DFT results

GGA-PBE run on ordered Hf₀.₂₅Zr₀.₂₅Ti₀.₅O₂ (space group #82), neutral Zr-on-Ti antisite defect (Zr(Ti)) (site 2 of 2), supercell size: 24 atoms, reference: pure elements finished: defect formation enthalpy ΔH_f = -0.77 eV